DFT-r2SCAN predicts that a neutral missing C atom (next to 6 W) in Ti2W2C3 in R3m (vs. pure elements, 28 atoms/cell) has a defect formation energy of -0.8 eV.
DFT-r2SCAN gives ReAu5 in Amm2 a magnetic moment of 0.4 μB/atom.
AM05 gives ZrRhPdAl(100) in I-4m2 (6.2-Å-thick slab) a computed band-gap energy of 0.0 eV.
DFT-HSE06 gives the (100) surface of PdZn3 in I4/mmm (7.5 Å film) a density of states within about 0.2 eV of the Fermi energy of 0.314 states/eV per atom.
DFT-PBEsol predicts that Na2Li2HfO4 in C2/m has a Debye temperature from elastic constants of 449.8 K.
DFT-r2SCAN gives K4HgP2(11-20) in R-3m (8.4-Å-thick slab) an electron affinity χ of 2.2 eV.
r2SCAN+D3(BJ) gives VP2S6 in R3 a lattice parameter along the a axis of 5.892 Å, a length of lattice vector c of 18.80 Å, a crystallographic density D_x of 2.690 g/cm3, a ⟨d_NN⟩ of 2.072 Å and a mean interlayer distance of 6.266 Å.
PBEsol+D3(BJ) gives InGaPAs in Pmm2 a computed largest energy gap near the Fermi level of 0.282 eV and a computed energy gap between occupied and unoccupied states of 0.282 eV.
MS-B86bl predicts that neutral interstitial Xe in K2CdPbO4 in P2/m (vs. pure elements, 32 atoms/cell) (remark: doubtful: it includes the strain energy of another functional's geometry) has a defect formation energy of 6.8 eV.
HISS gives gamma-manganese dioxide in C2/m (remark: not the ground state) a computed band-gap energy of 3.0 eV. Experimentally, MnO2 (β, P42/mnm) has a band gap of 0.26 eV.
DFT (LDA) gives HfZrIBr3Cl2 in P1 (remark: doubtful) a density of states within about 0.4 eV of the Fermi energy of 0.527 states/eV per atom.
PBEsol+DMFT predicts that Hf2Zr3CrN6 in P-3m1 has a maximum long-time d-shell magnetic moment in the paramagnetic phase of 2.269 μ_B and a largest instantaneous d-shell magnetic moment of 2.654 μ_B.
DFT-PBEsol gives MgCdZn2Si2O8 in Pm a ΔE_f of -2.1 eV/atom.
DFT-r2SCAN predicts that Ti4CuAl in P4/mmm has a density of states within about 0.4 eV of the Fermi energy of 0.822 states/eV per atom.
DFT-PBEsol predicts that the (11-20) surface of In4PAs3 in R-3m (7.9 Å film) has an electron work function of 4.8 eV.
DFT-r2SCAN gives Sc5Sb4Se(001) in Immm (10.1-Å-thick slab) a density of states within about 0.2 eV of the Fermi energy of 0.353 states/eV per atom.